Simulation summary

ScHfSb [No. 129]
functional: r²SCAN+rVV10
elongation ratio of the Wulff shape: 1
equilibrium morphology flatness: 1.4
area fraction of the dominant facet family in the Wulff shape: 31 %
mean surface energy of the equilibrium morphology: 1.37 J m⁻²
E_f of a 5 nm nanoparticle: -0.521 eV per atom
equilibrium morphology sphericity: 0.92

Ba₃NiO₄ [No. 167]
functional: r2SCAN meta-GGA
elongation ratio of the Wulff shape: 1
equilibrium morphology flatness: 1.18
area fraction of the dominant facet family in the Wulff shape: 51 %
mean surface energy of the equilibrium morphology: 0.674 J m⁻²
E_f of a 5 nm nanoparticle: -2.273 eV per atom
equilibrium morphology sphericity: 0.95

La₃GaSi₃ [No. 44]
functional: r2SCAN meta-GGA
elongation ratio of the Wulff shape: 1.17
equilibrium morphology flatness: 1.21
area fraction of the dominant facet family in the Wulff shape: 49 %
mean surface energy of the equilibrium morphology: 0.86 J m⁻²
E_f of a 5 nm nanoparticle: -0.625 eV per atom
equilibrium morphology sphericity: 0.89

Ca₃Rh₄Ga₄ [No. 217]
functional: r2SCAN meta-GGA
elongation ratio of the Wulff shape: 1
equilibrium morphology flatness: 1
area fraction of the dominant facet family in the Wulff shape: 41 %
mean surface energy of the equilibrium morphology: 1.28 J m⁻²
E_f of a 5 nm nanoparticle: -0.545 eV per atom
equilibrium morphology sphericity: 0.99

Sr₂IrNbO₆ [No. 12]
functional: r2SCAN meta-GGA
elongation ratio of the Wulff shape: 1.06
equilibrium morphology flatness: 1.06
area fraction of the dominant facet family in the Wulff shape: 21 %
mean surface energy of the equilibrium morphology: 1.49 J m⁻²
E_f of a 5 nm nanoparticle: -2.470 eV per atom
equilibrium morphology sphericity: 0.96

NbV₄Ni₄P₄ [No. 87]
functional: r2SCAN meta-GGA
elongation ratio of the Wulff shape: 1
equilibrium morphology flatness: 1.04
area fraction of the dominant facet family in the Wulff shape: 27 %
mean surface energy of the equilibrium morphology: 2.05 J m⁻²
E_f of a 5 nm nanoparticle: -0.590 eV per atom
equilibrium morphology sphericity: 0.95

thortveitite-type Sc₂Ge₂O₇
functional: r2SCAN meta-GGA
elongation ratio of the Wulff shape: 1.111
equilibrium morphology flatness: 1.35
area fraction of the dominant facet family in the Wulff shape: 42 %
mean surface energy of the equilibrium morphology: 1.11 J m⁻²
E_f of a 5 nm nanoparticle: -2.645 eV per atom
equilibrium morphology sphericity: 0.90

ScZr5N6 [C2/m]
functional: r2SCAN meta-GGA
elongation ratio of the Wulff shape: 1
equilibrium morphology flatness: 1
mean surface energy of the equilibrium morphology: 1.59 J m⁻²
E_f of a 5 nm nanoparticle: -1.821 eV per atom
equilibrium morphology sphericity: 0.81

4H-SrMnO₃ [No. 194]
functional: r²SCAN+U
elongation ratio of the Wulff shape: 1.32
equilibrium morphology flatness: 1
area fraction of the dominant facet family in the Wulff shape: 38 %
mean surface energy of the equilibrium morphology: 1.21 J m⁻²
E_f of a 5 nm nanoparticle: -2.436 eV per atom
equilibrium morphology sphericity: 0.93

YAg₂ [No. 139]
functional: r²SCAN+rVV10
elongation ratio of the Wulff shape: 1.14
equilibrium morphology flatness: 1
area fraction of the dominant facet family in the Wulff shape: 25 %
mean surface energy of the equilibrium morphology: 1.40 J m⁻²
E_f of a 5 nm nanoparticle: -0.081 eV per atom
equilibrium morphology sphericity: 0.95

WB₄ [No. 194]
functional: r2SCAN meta-GGA
elongation ratio of the Wulff shape: 1.37
equilibrium morphology flatness: 1
area fraction of the dominant facet family in the Wulff shape: 45 %
mean surface energy of the equilibrium morphology: 3.22 J m⁻²
E_f of a 5 nm nanoparticle: -0.028 eV per atom
equilibrium morphology sphericity: 0.93

PrAuGa₃ [No. 107]
functional: r²SCAN+rVV10
elongation ratio of the Wulff shape: 1.2
equilibrium morphology flatness: 1
mean surface energy of the equilibrium morphology: 1.22 J m⁻²
E_f of a 5 nm nanoparticle: -0.501 eV per atom
equilibrium morphology sphericity: 0.93
proportion of the equilibrium crystal habit covered by {001} faces: 0.8 %

Sr₃Hf₂O₇ [No. 68]
functional: r²SCAN+rVV10
elongation ratio of the Wulff shape: 1
equilibrium morphology flatness: 1.268
area fraction of the dominant facet family in the Wulff shape: 39 %
mean surface energy of the equilibrium morphology: 1.19 J m⁻²
E_f of a 5 nm nanoparticle: -3.441 eV per atom
equilibrium morphology sphericity: 0.87

HP3-SiS₂
functional: r²SCAN+rVV10
remark: with most of the surface rearranged
elongation ratio of the Wulff shape: 1.14
equilibrium morphology flatness: 1
area fraction of the dominant facet family in the Wulff shape: 54 %
mean surface energy of the equilibrium morphology: 0.821 J m⁻²
E_f of a 5 nm nanoparticle: -0.605 eV per atom
equilibrium morphology sphericity: 0.94

D019 Co₃Pt
functional: r2SCAN meta-GGA
elongation ratio of the Wulff shape: 1.023
equilibrium morphology flatness: 1
area fraction of the dominant facet family in the Wulff shape: 40 %
mean surface energy of the equilibrium morphology: 2.23 J m⁻²
E_f of a 5 nm nanoparticle: 0.093 eV per atom
equilibrium morphology sphericity: 0.95

Sc₅SiS₄ [No. 87]
functional: r²SCAN+rVV10
elongation ratio of the Wulff shape: 1
equilibrium morphology flatness: 1.01
mean surface energy of the equilibrium morphology: 0.886 J m⁻²
E_f of a 5 nm nanoparticle: -1.764 eV per atom
equilibrium morphology sphericity: 0.82

NdSbSe [No. 129]
functional: r²SCAN+rVV10
elongation ratio of the Wulff shape: 1
equilibrium morphology flatness: 1.002
area fraction of the dominant facet family in the Wulff shape: 48 %
mean surface energy of the equilibrium morphology: 0.75 J m⁻²
E_f of a 5 nm nanoparticle: -1.490 eV per atom
equilibrium morphology sphericity: 0.93

ScTiSn [P4/nmm]
functional: r2SCAN meta-GGA
elongation ratio of the Wulff shape: 1
equilibrium morphology flatness: 1.492
mean surface energy of the equilibrium morphology: 1.11 J m⁻²
E_f of a 5 nm nanoparticle: -0.380 eV per atom
equilibrium morphology sphericity: 0.87

PrRhBr [No. 164]
functional: r²SCAN+D4
elongation ratio of the Wulff shape: 1
equilibrium morphology flatness: 11.33
area fraction of the dominant facet family in the Wulff shape: 85 %
mean surface energy of the equilibrium morphology: 0.21 J m⁻²
equilibrium morphology sphericity: 0.41

D0a TiCu₃
functional: r2SCAN meta-GGA
elongation ratio of the Wulff shape: 1.04
equilibrium morphology flatness: 1.05
area fraction of the dominant facet family in the Wulff shape: 29 %
mean surface energy of the equilibrium morphology: 1.974 J m⁻²
E_f of a 5 nm nanoparticle: 0.097 eV per atom
equilibrium morphology sphericity: 0.95

HfTaSi [I4/mmm]
functional: r²SCAN+rVV10
elongation ratio of the Wulff shape: 1
equilibrium morphology flatness: 1.05
area fraction of the dominant facet family in the Wulff shape: 48 %
mean surface energy of the equilibrium morphology: 2.57 J m⁻²
E_f of a 5 nm nanoparticle: -0.354 eV per atom
equilibrium morphology sphericity: 0.94

hexagonal ZrO [No. 189]
functional: r2SCAN meta-GGA
elongation ratio of the Wulff shape: 1
equilibrium morphology flatness: 1.13
area fraction of the dominant facet family in the Wulff shape: 58 %
mean surface energy of the equilibrium morphology: 1.719 J m⁻²
E_f of a 5 nm nanoparticle: -2.727 eV per atom
equilibrium morphology sphericity: 0.93

Y4Ni2C5 [Pmm2]
functional: r2SCAN meta-GGA
elongation ratio of the Wulff shape: 1.1
equilibrium morphology flatness: 1.05
mean surface energy of the equilibrium morphology: 1.41 J m⁻²
E_f of a 5 nm nanoparticle: -0.301 eV per atom
equilibrium morphology sphericity: 0.88

MnP-type ZrTe [No. 62]
functional: r²SCAN+rVV10
elongation ratio of the Wulff shape: 1.08
equilibrium morphology flatness: 1.01
area fraction of the dominant facet family in the Wulff shape: 46 %
mean surface energy of the equilibrium morphology: 1.022 J m⁻²
E_f of a 5 nm nanoparticle: -0.837 eV per atom
equilibrium morphology sphericity: 0.92